DFT results

A hafnium atom occupying an indium lattice site (Hf_In) (11-fold site) in Pt2In3 (P-3m1) (dopant: Hf, 5.56%) was studied in r²SCAN, where its density of electronic states g(E) within roughly 0.4 eV on either side of the Fermi level equals 0.245 states/eV per atom.
A neutral carbon interstitial (C_i) in ZrNb2N3 (R32) (cell size N_atoms = 48) was studied in MS-B86bl, where its density of electronic states g(E) within roughly 0.4 eV on either side of the Fermi level equals 0.319 states/eV per atom.
Within PBEsol+D3(BJ), La substituting for Ba in BaSi2 (R-3m) (1 in 8) (remark: doubtful) is found to have a density of electronic states g(E) within roughly 0.4 eV on either side of the Fermi level of 0.330 states/eV per atom.
Within r2SCAN-L, lanthanum polonide (Fm-3m) is found to have a density of electronic states g(E) within roughly 0.4 eV on either side of the Fermi level of 0.793 states/eV per atom.
Within rVV10, a neutral S interstitial in Zr3NbS8 (R-3m) (24-atom cell) is found to have a density of electronic states g(E) within roughly 0.4 eV on either side of the Fermi level of 0.367 states/eV per atom.
Within HSEsol, BaSrTaNbO6 (F-43m) is found to have a density of electronic states g(E) within roughly 0.4 eV on either side of the Fermi level of 0.223 states/eV per atom.
A neutral scandium vacancy (V_Sc) (11-fold site) in Sc5Pd2As (Fmmm) (cell size N_atoms = 32) was studied in BEEF-vdW, where its density of electronic states g(E) within roughly 0.4 eV on either side of the Fermi level equals 1.017 states/eV per atom.
Within HSE, neutral rhodium on the gold site (Rh_Au) (site 2 of 2) in YRhAu2 (I-4m2) (cell size N_atoms = 32) is found to have a density of electronic states g(E) within roughly 0.4 eV on either side of the Fermi level of 0.347 states/eV per atom.
A niobium atom occupying a vanadium lattice site (Nb_V) in C15 Laves phase TaV2 (1/16 substitution) was studied in r²SCAN, where its density of electronic states g(E) within roughly 0.4 eV on either side of the Fermi level equals 1.220 states/eV per atom.
A neutral copper vacancy (V_Cu) (next to 12 Cu) in Cu7Zn (Fm-3m) (cell size N_atoms = 32) was studied in GGA-PBEsol, where its density of electronic states g(E) within roughly 0.4 eV on either side of the Fermi level equals 0.306 states/eV per atom.
Within HSE, Sn substituting for Ga in Sc3GaO (P63/mmc) (1 in 6) is found to have a density of electronic states g(E) within roughly 0.4 eV on either side of the Fermi level of 0.657 states/eV per atom.
A lead atom occupying a titanium lattice site (Pb_Ti) in Ti2AlN (P63/mmc) (dopant: Pb, 25%) was studied in MS2 (remark: doubtful: the average over energy may be far from the value at the Fermi level itself, and can even change the other way), where its density of electronic states g(E) within roughly 0.4 eV on either side of the Fermi level equals 0.434 states/eV per atom.
Within r2SCAN+SOC, a phosphorus atom occupying a carbon lattice site (P_C) in WC-type molybdenum monocarbide (1/18 substitution) is found to have a density of electronic states g(E) within roughly 0.4 eV on either side of the Fermi level of 0.212 states/eV per atom.
MgTiPdIn (P4mm) was studied in r²SCAN, where its density of electronic states g(E) within roughly 0.4 eV on either side of the Fermi level equals 0.730 states/eV per atom.
Within r²SCAN, a magnesium atom occupying a zinc lattice site (Mg_Zn) (site 2 of 2) in CaZn (P63/mmc) (1/16 substitution) is found to have a density of electronic states g(E) within roughly 0.4 eV on either side of the Fermi level of 0.719 states/eV per atom.
Within BEEF-vdW, RuPt3Cu2Al2 (Fmmm) is found to have a density of electronic states g(E) within roughly 0.4 eV on either side of the Fermi level of 0.497 states/eV per atom.